First-principles data

r2SCAN+SOC gives free holes in trigonal CaZn2P2 [P-3m1, #164] (remark: The undoped crystal's own electrons and holes change the coefficient by 10 μV/K or more up to 10¹⁸ per cm³ at 900 K, and the second set's often at heavier doping and lower temperature too. Those values hang on the gap, and on giving electrons and holes the same relaxation time. r2SCAN usually makes a gap too narrow. HSE06 gives these bands a gap of 1.51 eV) a thermoelectric power at 900 K and a carrier density of 1e+18 cm⁻³ of 602 uV/K, a thermoelectric power at 900 K and a carrier density of 1e+19 cm⁻³ of 428 uV/K, a thermoelectric power at 900 K and a carrier density of 1e+20 cm⁻³ of 240 uV/K and a thermoelectric power at 900 K and a carrier density of 1e+21 cm⁻³ of 90 uV/K.